DFT results

Ba4Sn2O in P21/m / r2SCAN / Fermi-level DOS projected onto Ba 5d orbitals (per eV per Ba atom): 0.11 / Fermi-level DOS projected onto Sn 5s orbitals (per eV per Sn atom): 0.010 / Fermi-level DOS projected onto Sn 5p orbitals (per eV per Sn atom): 0.11 / Fermi-level DOS projected onto O 2p orbitals (per eV per O atom): 0.006
IrCoZrSc in #216 / r2SCAN / bare intraband plasma frequency ħω_p: 3.63 eV / energy of the lowest plasmon mode: 13.52 eV / solar-weighted absorptance of an optically thick sample: 50 % / visible light transmittance of a 10 nm film: 23 % / average interband dielectric loss factor ε″ over the 800–2500 nm band: 23